Computed values

trigonal tellurium [P3_121, #152], interstitial Pd (Pd_i) by r2SCAN+rVV10 -> r_min(Pd–Te), charge state q = +2 2.55 Å